Calculated properties

| compound | space group | theory | remark | formation energy from the elements [eV per atom] |
|---|---|---|---|---|
| Co1 Pd7 | Fm-3m | MACE-MPA-0 (machine-learned potential) | - | 0.03 |
| CdSnS3 | R-3 | HSE06+D3(BJ) | - | -0.67 |
| N4 Ti1 V2 Zr1 | P3m1 | PBEsol | - | -1.40 |
| C1 Ti2 | Cmcm | HSE06 | doubtful: it includes the strain energy of another functional's geometry | -0.73 |
| Ga2 Mg1 Se1 Te3 | P1 | r²SCAN | - | -0.67 |
| B2 K1 Nb1 O6 | R-3 | MACE-MPA-0 (machine-learned potential) | - | -2.62 |
| Cs2 Li4 P1 Sb1 | Pmm2 | optPBE-vdW | - | -0.61 |
| Ag2 Ge1 Mg1 Se4 | I-4 | LDA | - | -0.41 |
| Sr3La3P3TeSe2 | Cm | MS0 | - | -1.84 |
| Ti3HfCN3 | P4/mmm | mBEEF | - | -1.61 |
| Ni2 Pt1 Ta1 | I4/mmm | r²SCAN | - | -0.48 |
| Ag3 Ga1 Sr1 | I4mm | r²SCAN | - | -0.23 |
| AgHg2InSe3S | Cm | MACE-MPA-0+D3(BJ) (machine-learned potential) | - | -0.30 |
| Al3 Ni5 | Im-3m | HSE06 | - | -0.53 |
| Cu2 S3 Si1 Te1 Zn1 | Cm | r²SCAN | - | -0.54 |
| Cu2AgZn | P4/mmm | AM05 | - | -0.01 |